Computed values

According to DFT-r2SCAN, La2Rh4InGe3 (P-4m2) has a real dielectric function ε_1(633 nm) of 0.48 and an imaginary part of the relative permittivity at 633 nm of 16. According to DFT-r2SCAN, orthorhombic Ta5VW6 (Immm) has a real dielectric function ε_1(633 nm) of -2.5 and an imaginary part of the relative permittivity at 633 nm of 17. At the DFT-r2SCAN level, tetragonal La2Pt4AgSi3 (P-4m2) shows a real dielectric function ε_1(633 nm) of -0.64 and an imaginary part of the relative permittivity at 633 nm of 12. At the DFT-r2SCAN level, TiAu2Zn2 (Cmcm) shows a real dielectric function ε_1(633 nm) of 0.64 and an imaginary part of the relative permittivity at 633 nm of 19. According to DFT-r2SCAN, TaRu (Pmma) has a real dielectric function ε_1(633 nm) of 8.4 and an imaginary part of the relative permittivity at 633 nm of 29. At the DFT-r2SCAN level, Ca8Mg2Pt (C2/m) shows a real dielectric function ε_1(633 nm) of -8.0 and an imaginary part of the relative permittivity at 633 nm of 5.8. At the DFT-r2SCAN level, tetragonal La2Pd4AgZn3 (P-4m2) shows a real dielectric function ε_1(633 nm) of -7.6 and an imaginary part of the relative permittivity at 633 nm of 12. According to DFT-r2SCAN, Sc2MgHf (P4/mmm) has a real dielectric function ε_1(633 nm) of -3.0 and an imaginary part of the relative permittivity at 633 nm of 22. According to r2SCAN+rVV10, rhombohedral Y2PTe (R3m) has a real dielectric function ε_1(633 nm) of 9.5 and an imaginary part of the relative permittivity at 633 nm of 11. At the DFT-r2SCAN level, orthorhombic HfNb3 (Immm) shows a real dielectric function ε_1(633 nm) of -8.1 and an imaginary part of the relative permittivity at 633 nm of 13. According to DFT-r2SCAN, orthorhombic Eu3Ga8 (Immm) has a real dielectric function ε_1(633 nm) of 3.5 and an imaginary part of the relative permittivity at 633 nm of 24. According to r2SCAN+rVV10, cubic Ba3GaO (Pm-3m) has a real dielectric function ε_1(633 nm) of 1.3 and an imaginary part of the relative permittivity at 633 nm of 9.4. At the DFT-r2SCAN level, tetragonal Hf3In (I4/mmm) shows a real dielectric function ε_1(633 nm) of 4.4 and an imaginary part of the relative permittivity at 633 nm of 20. According to DFT-r2SCAN, ScZr2Ni2 (C2/m) has a real dielectric function ε_1(633 nm) of -0.59 and an imaginary part of the relative permittivity at 633 nm of 19. According to DFT-r2SCAN, monoclinic LaCuAl (C2/m) has a real dielectric function ε_1(633 nm) of -3.1 and an imaginary part of the relative permittivity at 633 nm of 19. According to DFT-r2SCAN, rhombohedral YTi2Rh4Al (R-3m) has a real dielectric function ε_1(633 nm) of 1.3 and an imaginary part of the relative permittivity at 633 nm of 19. At the DFT-r2SCAN level, AcAmN2 (R-3m) shows a real dielectric function ε_1(633 nm) of 5.4 and an imaginary part of the relative permittivity at 633 nm of 6.1. According to DFT-r2SCAN, tetragonal CaLa2Cu (P4/mmm) has a real dielectric function ε_1(633 nm) of -7.6 and an imaginary part of the relative permittivity at 633 nm of 14. At the DFT-r2SCAN level, Ba2PdIn7 (P-4m2) shows a real dielectric function ε_1(633 nm) of -5.9 and an imaginary part of the relative permittivity at 633 nm of 22. At the r2SCAN+rVV10 level, rhombohedral AsP (R-3m) shows a real dielectric function ε_1(633 nm) of 18 and an imaginary part of the relative permittivity at 633 nm of 15. At the DFT-r2SCAN level, tetragonal Ca2Ir5SnSi2 (P4/mbm) shows a real dielectric function ε_1(633 nm) of 0.48 and an imaginary part of the relative permittivity at 633 nm of 16. At the DFT-r2SCAN level, tetragonal Nb6CrRh (I4/mmm) shows a real dielectric function ε_1(633 nm) of -12 and an imaginary part of the relative permittivity at 633 nm of 27. According to DFT-r2SCAN, tetragonal Ca4ScAg5 (P4/mmm) has a real dielectric function ε_1(633 nm) of -8.8 and an imaginary part of the relative permittivity at 633 nm of 8.4. According to DFT-r2SCAN, trigonal HgPt2Se3 (P-3m1) has a real dielectric function ε_1(633 nm) of 9.3 and an imaginary part of the relative permittivity at 633 nm of 19. According to DFT-r2SCAN, tetragonal SrIrSi3 (I4mm) has a real dielectric function ε_1(633 nm) of -11 and an imaginary part of the relative permittivity at 633 nm of 16. According to DFT-r2SCAN, orthorhombic TiW4B6 (Cmmm) has a real dielectric function ε_1(633 nm) of -8.8 and an imaginary part of the relative permittivity at 633 nm of 22. According to DFT-r2SCAN, hexagonal MgHf4InN2 (P-6m2) has a real dielectric function ε_1(633 nm) of 1.8 and an imaginary part of the relative permittivity at 633 nm of 17. According to DFT-r2SCAN, orthorhombic Sc2IrSi (Amm2) has a real dielectric function ε_1(633 nm) of -10 and an imaginary part of the relative permittivity at 633 nm of 21. According to DFT-r2SCAN, orthorhombic BaAu2Si2 (Fddd) has a real dielectric function ε_1(633 nm) of 1.7 and an imaginary part of the relative permittivity at 633 nm of 14. At the DFT-r2SCAN level, tetragonal LaRhAsN (P4/nmm) shows a real dielectric function ε_1(633 nm) of 6.9 and an imaginary part of the relative permittivity at 633 nm of 7.2. According to DFT-r2SCAN, Ti6CN5 (C2/m) has a real dielectric function ε_1(633 nm) of -5.9 and an imaginary part of the relative permittivity at 633 nm of 2.9. At the r2SCAN+rVV10 level, orthorhombic SrBi5 (Cmmm) shows a real dielectric function ε_1(633 nm) of -15 and an imaginary part of the relative permittivity at 633 nm of 27.